Crystal	Symmetry	System	Theory	Remark	Result
NbTaC2	P-6m2, No. 187	-	LAK	-	density of states within about 0.4 eV of the Fermi level 0.393 states/eV per atom
TaNb	-	(100) film, about 10 Å thick ({100} on the underlying cubic axes)	PBE+rVV10L	-	work function 3.79 eV
rutile RuO2	-	neutral Vac_O defect, 24-atom cell	PBEsol	-	mean outward shift of the defect site's first shell of neighbours -0.011 Å; largest shift of a host atom 0.038 Å
GaScO3	Cm	-	PBEsol	-	volume 11.1 Å³/atom
TiSi	Cmmm, No. 65	(010) surface plane, 8.2 Å film	PBE	doubtful: it includes the strain energy of another functional's geometry	surface energy 1.14 J/m2
SnSiO4	P-421m, No. 113	(100) surface plane, 4.5 Å film	MACE-MPA-0+D3(BJ) (machine-learned potential)	-	surface energy 0.71 J/m2
B2 RuSc	-	(110) surface plane, 11.3 Å film	PBE	-	density of states within about 0.2 eV of the Fermi level 0.863 states/eV per atom
EuGe2-type CaSi2	P-3m1	(11-20) surface, 9.7 Å film	LDA	doubtful: it includes the strain energy of another functional's geometry	surface energy 1.08 J/m2